First-principles data

- full-Heusler Ni2HfSn in Fm-3m, (111) surface, ending in half a plane of Sn over Ni: r2SCAN meta-GGA half the trace of the surface stress tensor (tensile positive) 2.2 N/m
- alpha-ZnP2O6, (100) face, terminated by 2 O over P and O: r2SCAN meta-GGA surface energy 0.97 J/m2
- 1T-TiSeS: r2SCAN+rVV10 shortest Ti–S distance 2.41 angstrom, shortest Ti–Se distance 2.56 angstrom
- CoNiP2S6 in C2: HSE06 hybrid DFT computed monolayer bandgap E_g 2.96 eV
- GeSeS in P2_1/c, missing Ge atom (VGe), in the growth that favours it most: r2SCAN+rVV10 with HSE06 band edges (remark: further charges may be stable) formation energy at the VBM for charge state +2 0.13 eV, formation energy at the VBM for charge state +1 1.20 eV, formation energy at the VBM for charge state 0 2.09 eV, formation energy at the VBM for charge state -1 3.73 eV, formation energy at the VBM for charge state -2 5.53 eV, formation energy at the VBM for charge state -4 11.57 eV
- Ag2Ga2TeSe3 in C2, interstitial H, in the growth that favours it most: r2SCAN+rVV10 with HSE06 band edges formation energy at the VBM for charge state +1 0.88 eV, formation energy at the VBM for charge state -1 2.87 eV
- YbRbS2 in R-3m, (0001) face, terminated by a half-occupied layer of Rb over S: r2SCAN+rVV10 local moment on the ytterbium atoms nearest the surface 0.76 μ_B
- CrNiSe4 in C2/m: r2SCAN+rVV10 area-normalized exfoliation energy 25.0 meV/Å^2, exfoliation energy 91 meV/atom, interlayer binding energy without relaxation of the isolated layer 33.2 meV/Å^2, E_exf (lower-energy stacking) 26.7 meV/Å^2, density of states D(E_F) of the free-standing layer 0.28 per eV per atom
- Sc6BiS3 in P2_1/m, (001) face, terminated by Bi over Sc: r2SCAN meta-GGA work function 3.55 eV
- Bi2OS2 in Cmc21, (150) surface, ending in BiS over Bi, from the bulk band edges: r2SCAN meta-GGA ionization potential 5.11 eV
- KPdPS4 in P42/mnm, (102) surface, ending in half a plane of P over S: r2SCAN+rVV10 surface energy 0.47 J/m2
- Nb4Ta in I4/m, (100) face, terminated by Nb over Nb and Ta: r2SCAN meta-GGA surface energy 2.49 J/m2
- alpha-quartz SiO2 in P3_221, complex formed by a missing Si atom and S on the O site (VSi–SO): r2SCAN meta-GGA (remark: S_O(+2) may not be converged; the host may rearrange around S_O(+2)) pairing energy (S_O²⁺ + v_Si⁰ ⇌ (S_O-v_Si)²⁺, energy released on pairing) 12.79 eV
- TbZn3 in Pnma, (101) surface, ending in TbZn over Zn: r2SCAN meta-GGA half the trace of the surface stress tensor (tensile positive) 0.7 N/m
- Tm4O7BCl in P2_1/c, Zr on the Tm site (ZrTm), site 4e at 0.07 0.62 0.41: r2SCAN with HSE06 band edges (remark: 4f levels left out) (2-/3-) CTL above the VBM 6.19 eV, (2-/3-) CTL below the CBM 0.34 eV
- V3Ba5O12F in P6_3/m, interstitial H (H_i), in the growth that favours it most: r2SCAN with HSE06 band edges E_form (E_F at midgap) 0.93 eV